Within HSE06 on r²SCAN geometries, an In atom (with a share of the trapped electrons; neighbours O at 2.13, 2.15, 2.19, 2.22 and 2.46 Å; nearest metal Ga at 2.62 Å; 3.14 Å from the defect) at interstitial H (charge -1; as a hydroxyl; nearest metals Ga at 2.4 Å, Zn at 2.5 Å, In at 2.5 Å, Zn at 3.0 Å and In at 3.0 Å) in reduced-density amorphous InGaZnO4 (ρ = 4.75 g cm⁻³) (remark: such values missed their lab check, which had only other elements; a learned potential made the glass; it may ionize in a larger cell; metals trap two of the electrons, and in HSE06 such forms are almost never as stable as charge +1) is found to have an indium-115 quadrupolar coupling C_Q of -165 MHz and an asymmetry ηQ of the quadrupole coupling tensor of 0.68.